DFT-r2SCAN gives Nb4Ir5Al (space group P4/mmm) an enthalpy of formation of -0.70 eV/atom. r²SCAN+rVV10 gives C15H11ClN4 (space group P-1) a mean atomic volume of 9.8 Å3/atom. DFT-r2SCAN predicts that Ca2AgGa (space group Amm2) has a stiffness coefficient c44 of 15.2 GPa, a stiffness coefficient c55 of 17.8 GPa and a stiffness coefficient c66 of 25.3 GPa. r²SCAN+U gives BaAg2NiF6 (space group P21/c) a shear elastic modulus of 11.8 GPa, a tensile modulus of 33.3 GPa, a lateral contraction ratio ν of 0.42, a ρ of 5.72 g/cm^3, a bulk modulus under hydrostatic loading of 64.2 GPa and a Ranganathan–Ostoja-Starzewski anisotropy index of 6.3. DFT-r2SCAN gives Ca2GaTcO6 (space group P21/c) an occupation n_2p per O atom of 5.1 and an occupied O 2p band center relative to the Fermi level of -3.64 eV. DFT-r2SCAN gives KAlCr2O8 (space group P-3m1) a me* in the ab plane of 5.7 mₑ and an electron m* (∥ c) of 6.8 mₑ. DFT-r2SCAN gives NbPt5Al4 (space group Pmmm) a CIELAB lightness of 79, an a* value of 3, a colour coordinate b* of 8 and a chroma C* of 9. DFT-r2SCAN predicts that CaRuRh2Ga4 (space group R-3m) has a ratio of absorption cross-section to particle volume for a small sphere suspended in water at wavelengths of 400 to 700 nm of 16 μm²/μm³ and a ratio of absorption cross-section to particle volume for a small sphere suspended in water at wavelengths of 700 to 1350 nm of 5.1 μm²/μm³.